DFT results

| Crystal | Case | Functional | Remark | θ_sat, until sites run out or further molecules gain over 0.5 eV less than the first [molecules per nm²] |
|---|---|---|---|---|
| amorphous SiO₂ surface with an OH density of 4.1 nm⁻² | inhibitor layer of trichloro(propyl)silane (bound by Si(nPr)Cl3 + H* → SiC3H7Cl2* + HCl), 1.45 nm² cell | HSE06-D3(BJ)//r²SCAN+rVV10 | r2SCAN+rVV10 missed its lab check on layers' densities and losses; one patch of a glass that a learned potential made; the slab has a lower form; this layer may not form | 2.1 |